Calculated properties

When a neutral Sb antisite on the Fe site in cubic Ba1 Fe4 Sb12 (Im3̄) (34 atoms per supercell, pure elements as reference) is calculated with SevenNet-0 (machine-learned potential), the formation energy is 1.32 eV.
When a neutral La vacancy in LaAg5 (F-43m) (24-atom cell, La-rich) is calculated with r2SCAN+SOC, the formation energy is 3.07 eV.
We ran r2SCAN+SOC on a neutral Sb-site vacancy in tetragonal Hf1 Rh6 Sb1 (P4/mmm) (32 atoms per supercell, pure elements as reference) and found that its formation energy is 3.56 eV.
When a neutral In antisite on the Mg site (site 4 of 4) in tetragonal In3 Mg5 Sr2 (P4̄m2) (30 atoms per supercell, pure elements as reference) is calculated with HSE06 hybrid DFT (remark: doubtful: it includes the strain energy of another functional's geometry), the formation energy is -0.81 eV.
We ran optB86b-vdW on a neutral Ba-site vacancy (site 1 of 2) in trigonal Ba3 Nb2 O9 Sc1 (P3̄m1) (30 atoms per supercell, pure elements as reference) (remark: doubtful: it includes the strain energy of another functional's geometry) and found that its formation energy is 4.16 eV.
When a neutral Sc self-interstitial in rhombohedral Ag3 In1 Sc3 Se8 (R3̄m) (30 atoms per supercell, pure elements as reference) is calculated with HSE06 hybrid DFT (remark: doubtful: it includes the strain energy of another functional's geometry), the formation energy is -5.13 eV.
When a neutral In antisite on the Cu site (site 2 of 4) in triclinic Cu8 Hf1 In3 (P1) (36 atoms per supercell, pure elements as reference) is calculated with DFT (PBEsol), the formation energy is 1.33 eV.
When a neutral O interstitial in rhombohedral As4 P1 Se3 Y8 (R3̄m) (32 atoms per supercell, pure elements as reference) is calculated with r2SCAN+rVV10, the formation energy is -3.30 eV.
We ran SevenNet-0 (machine-learned potential) on a neutral N vacancy (site 2 of 2) in Zr3N2 (R3m) (35-atom cell, N-rich) and found that its formation energy is 2.87 eV.
When a neutral Ge-site vacancy (site 1 of 2) in monoclinic Ge3 O8 Ti1 (P2/m) (48 atoms per supercell, pure elements as reference) is calculated with DFT (PBEsol), the formation energy is 11.33 eV.
We ran HSE06 hybrid DFT on a neutral Cd antisite on the Te site (next to 2 Cd and 4 Pb) in orthorhombic Cd1 Pb1 S1 Te1 (Pmm2) (32 atoms per supercell, pure elements as reference) (remark: doubtful: it includes the strain energy of another functional's geometry) and found that its formation energy is 1.57 eV.
We ran BEEF-vdW on a neutral Sn antisite on the Pt site in cubic Ni1 Pt1 Sc1 Sn1 (F4̄3m) (32 atoms per supercell, pure elements as reference) (remark: doubtful: it includes the strain energy of another functional's geometry) and found that its formation energy is 3.27 eV.
We ran MS-B86bl on a neutral Ru antisite on the Fe site in monoclinic Fe1 P4 Ru1 (P2/m) (24 atoms per supercell, pure elements as reference) (remark: doubtful: it includes the strain energy of another functional's geometry) and found that its formation energy is -0.24 eV.
We ran r2SCAN meta-GGA on a neutral Mo-site vacancy in cubic Mo1 Ni7 (Fm3̄m) (32-site supercell, μ_Ni at the Ni-rich limit) and found that its formation energy is 0.87 eV.
When a neutral S-site vacancy in rhombohedral Ba1 Hf1 S3 (R3̄c) (30 atoms per supercell, pure elements as reference) is calculated with DFT (PBEsol), the formation energy is 3.20 eV.
When a neutral P antisite on the Cr site in monoclinic Cr1 O5 P1 (Cc) (28 atoms per supercell, pure elements as reference) is calculated with DFT (PBEsol), the formation energy is 0.80 eV.
When a neutral Sn-site vacancy (next to 1 Au and 1 Sn) in triclinic Au1 Sn3 Sr3 (P1̄) (28 atoms per supercell, pure elements as reference) is calculated with r2SCAN+D3(BJ), the formation energy is 2.15 eV.
We ran DFT (PBEsol) on a neutral S antisite on the Se site (next to 3 Pb and 3 Sn) in monoclinic Pb3 S3 Se2 Sn2 (Cm) (30 atoms per supercell, pure elements as reference) and found that its formation energy is -0.01 eV.
When a neutral P-site vacancy in hexagonal C2 Nb4 P1 Zn1 (P6̄m2) (32 atoms per supercell, pure elements as reference) is calculated with HSE06 hybrid DFT (remark: doubtful: it includes the strain energy of another functional's geometry), the formation energy is 3.21 eV.
When a neutral Mo-site vacancy in orthorhombic Ge2 Mo1 Si2 W1 (Amm2) (36 atoms per supercell, pure elements as reference) is calculated with MS1 (remark: doubtful: it includes the strain energy of another functional's geometry), the formation energy is 2.86 eV.
We ran HSE06 hybrid DFT on a neutral As-site vacancy in orthorhombic As1 Ga3 In1 Sb3 (Pmm2) (32 atoms per supercell, pure elements as reference) and found that its formation energy is 2.91 eV.
When a neutral Sc antisite on the Mn site in orthorhombic Al1 Mn1 S4 Sc1 (Imma) (28 atoms per supercell, pure elements as reference) is calculated with DFT (PBEsol), the formation energy is -3.49 eV.
We ran r2SCAN meta-GGA on a neutral Sr-site vacancy (next to 2 Ga and 5 Pt) in orthorhombic Ga1 Pt3 Sr4 (Pmm2) (32 atoms per supercell, pure elements as reference) and found that its formation energy is 2.02 eV.
When a neutral Ge vacancy (site 2 of 5) in SnGe11 (C222) (24-atom cell, Sn-rich) is calculated with HSE06 hybrid DFT (remark: doubtful: it includes the strain energy of another functional's geometry), the formation energy is 2.92 eV.